According to LAK ΔSCF on r2SCAN geometries, the metal atom (of those within 4 Å) whose 1s level changes most at interstitial H (charge +1) in non-crystalline In–Ga–Zn oxide with [In]:[Ga]:[Zn] = 3:1:2 (remark: not checked against measurements; a learned potential made the glass; without the cell's charged background, about 0.2 eV higher per unit of positive charge; some sites include a lasting rearrangement of the glass) has a core-level Zn 2p binding-energy shift (relative to its element's mean in the defect-free film, mean over 6 sites where that is Zn) of 0.18 eV, a core-level Zn 2p binding-energy shift (relative to its element's mean in the defect-free film, lowest of 6 sites where that is Zn) of -0.53 eV and a core-level Zn 2p binding-energy shift (relative to its element's mean in the defect-free film, highest of 6 sites where that is Zn) of 0.53 eV.

At the LAK ΔSCF on r2SCAN geometries level, a Zn atom (with a share of the trapped electrons; neighbours O at 1.98, 2.04 and 2.05 Å; nearest metal Ga at 2.38 Å; 3.55 Å from the defect) at interstitial H (charge -1; as a hydroxyl; nearest metals Zn at 2.4 Å, Ga at 2.5 Å, Zn at 2.5 Å, Zn at 2.5 Å and Ga at 3.0 Å) in amorphous Ga-Zn oxide (Ga:Zn = 1:2) (remark: not checked against measurements; a learned potential made the glass; metals trap two of the electrons, and in HSE06 such forms are almost never as stable as charge +1; without the cell's charged background, about 0.2 eV higher per unit of positive charge) shows a core-level Zn 2p binding-energy shift (relative to its element's mean in the defect-free film) of -0.48 eV.

At the HSE06 ΔSCF on r2SCAN geometries level, a Zn atom (neighbours O at 1.97, 2.09, 2.13 and 2.16 Å; H at 1.65 Å; nearest metal Zn at 3.03 Å; 1.65 Å from the defect) at an O vacancy holding one H (charge +1; as H on metal; the missing O was bonded to 2 Ga and 1 Zn; nearest metals Zn at 2.2 Å, Ga at 2.2 Å, Ga at 2.4 Å, Zn at 2.8 Å and Ga at 3.2 Å) in non-crystalline InGaZnO₄ (remark: not checked against measurements; a learned potential made the glass; without the cell's charged background, about 0.2 eV higher per unit of positive charge) shows a core-level Zn 2p binding-energy shift (relative to its element's mean in the defect-free film) of -0.09 eV.

According to HSE06 ΔSCF on r2SCAN geometries, a Zn atom (neighbours O at 1.96, 1.99, 2.01 and 2.09 Å; nearest metal Zn at 3.03 Å) in amorphous InZnO_x (In/Zn = 1/2) (defect-free, melt-quenched sample 1) (remark: not checked against measurements; a learned potential made the glass) has a core-level Zn 2p binding-energy shift (relative to its element's mean in the defect-free film) of 0.07 eV.

At the HSE06 ΔSCF on r2SCAN geometries level, a Zn atom (with a share of the trapped electrons; neighbours O at 2.02, 2.06 and 2.17 Å; nearest metal Zn at 2.51 Å; 3.29 Å from the defect) at an O vacancy holding one H (charge -1; as H on metal; the missing O was bonded to 4 Zn; nearest metals Zn at 1.8 Å, Zn at 1.8 Å, Zn at 2.2 Å, Zn at 2.7 Å and Zn at 3.3 Å) in amorphous GaZnO_x (Ga/Zn = 1/5) (remark: not checked against measurements; a learned potential made the glass; metals trap two of the electrons, and in HSE06 such forms are almost never as stable as charge +1; without the cell's charged background, about 0.2 eV higher per unit of positive charge) shows a core-level Zn 2p binding-energy shift (relative to its element's mean in the defect-free film) of -0.23 eV.

According to r2SCAN ΔSCF, a Zn atom (neighbours O at 1.91, 1.99 and 2.00 Å; H at 1.62 Å; nearest metal In at 3.01 Å; 1.62 Å from the defect) at an O vacancy holding one H (charge -1; as H on metal; the missing O was bonded to 2 In and 1 Zn; nearest metals Ga at 1.1 Å, Zn at 1.8 Å, Zn at 2.0 Å, In at 3.3 Å and Zn at 3.4 Å) in amorphous In-Ga-Zn oxide (In:Ga:Zn = 3:1:1) (remark: not checked against measurements; a learned potential made the glass; it may ionize in a larger cell; metals trap two of the electrons, and in HSE06 such forms are almost never as stable as charge +1; without the cell's charged background, about 0.2 eV higher per unit of positive charge) has a core-level Zn 2p binding-energy shift (relative to its element's mean in the defect-free film) of -0.02 eV.

According to LAK ΔSCF on r2SCAN geometries, a Zn atom (neighbours O at 1.91, 2.00, 2.07 and 2.41 Å; H at 1.65 Å; nearest metal Zn at 2.86 Å; 1.65 Å from the defect) at an O vacancy holding one H (charge -1; as H on metal; the missing O was bonded to 4 Zn; nearest metals Zn at 1.3 Å, Zn at 1.7 Å, Zn at 1.7 Å, Zn at 2.8 Å and In at 3.3 Å) in amorphous In-Zn oxide (In:Zn = 1:3) (remark: not checked against measurements; a learned potential made the glass; it may ionize in a larger cell; metals trap two of the electrons, and in HSE06 such forms are almost never as stable as charge +1; includes a lasting rearrangement of the glass; without the cell's charged background, about 0.2 eV higher per unit of positive charge) has a core-level Zn 2p binding-energy shift (relative to its element's mean in the defect-free film) of -0.30 eV.

At the r2SCAN ΔSCF level, a Zn atom (neighbours O at 1.92, 2.00, 2.01 and 2.02 Å; nearest metal Zn at 2.86 Å; 3.33 Å from the defect) at an O vacancy (charge +2; the missing O was bonded to 1 In, 1 Ga and 1 Zn; nearest metals Zn at 2.4 Å, Ga at 2.7 Å, In at 2.8 Å, Zn at 3.2 Å and Zn at 3.3 Å) in non-crystalline In–Ga–Zn oxide with [In]:[Ga]:[Zn] = 5:1:6 (remark: not checked against measurements; a learned potential made the glass; without the cell's charged background, about 0.2 eV higher per unit of positive charge) shows a core-level Zn 2p binding-energy shift (relative to its element's mean in the defect-free film) of -0.32 eV.

At the r2SCAN ΔSCF level, a Se substitutional on O in wurtzite ZnO (P6₃mc) (charge +2, atom: Zn with 4 O at 1.91 to 2.18 Å, 1 Se at 2.61 Å and 2 Zn at 2.72 Å, 2.6 Å from the defect) (remark: such values missed their lab check, which had only other elements) shows a core-level Zn 2p binding-energy shift (relative to the perfect crystal) of 1.36 eV, an initial-state part of the Zn 2p shift (relative to the perfect crystal) of 1.61 eV and a final-state (screening) part of the Zn 2p shift (relative to the perfect crystal) of -0.25 eV.

At the r2SCAN ΔSCF on HSE06 geometries level, a Zn atom (bonded to 6 O at 1.93 to 2.29 Å; 0.1 Å into the amorphous Al2O3 from the interface) in a stack of a-Al₂O₃ on a-InGaZn₄O₇ (remark: atoms' shifts narrowly missed their lab check; one small model of the interface; includes this model's interface dipole) shows a core-level Zn 2p binding-energy shift (relative to the mean line inside the amorphous InGaZn4O7) of -0.34 eV.

According to LAK ΔSCF on r2SCAN geometries, a Zn atom (neighbours O at 1.94, 2.02 and 2.03 Å; H at 1.65 Å; nearest metal Zn at 2.87 Å; 1.65 Å from the defect) at interstitial H (charge -1; as H on metal; nearest metals Zn at 1.7 Å, In at 1.8 Å, Zn at 2.6 Å, Zn at 3.1 Å and Ga at 3.2 Å) in non-crystalline In–Ga–Zn oxide with [In]:[Ga]:[Zn] = 5:1:3 (remark: not checked against measurements; a learned potential made the glass; usually not the lowest form at this charge; without the cell's charged background, about 0.2 eV higher per unit of positive charge) has a core-level Zn 2p binding-energy shift (relative to its element's mean in the defect-free film) of -0.06 eV.

At the HSE06 ΔSCF on r2SCAN geometries level, a Zn atom (neighbours O at 1.89, 1.90 and 1.90 Å; nearest metal Zn at 3.01 Å; 2.31 Å from the defect) at an O vacancy (charge +2; the missing O was bonded to 1 In and 3 Zn; nearest metals Zn at 2.0 Å, Zn at 2.3 Å, In at 2.4 Å, Zn at 2.6 Å and Zn at 3.3 Å) in non-crystalline In–Ga–Zn oxide with [In]:[Ga]:[Zn] = 1:1:4 (remark: not checked against measurements; a learned potential made the glass; without the cell's charged background, about 0.2 eV higher per unit of positive charge) shows a core-level Zn 2p binding-energy shift (relative to its element's mean in the defect-free film) of 0.94 eV.